DFT results

C on Ga's site near the interface of Si3N4 on the polar faces of GaN, 0.5 Å into the GaN from interface 1, the Ga face, (0001), of GaN against Si3N4 by HSE06 hybrid DFT (remark: one site in one model; shallow levels aren't counted; includes a wider rearrangement of the stack) → stable charge with the Fermi level at the VBM of GaN 1 e, stable charge with the Fermi level at the CBM of GaN -1 e